First-principles data

Q: What does GGA-PBEsol give for ScCuSTe in Pmm2, No. 25 (-2% uniaxial strain parallel to [001])?
A: The min. optical phonon freq. at Γ (imag. as negative) is 84.80 cm-1.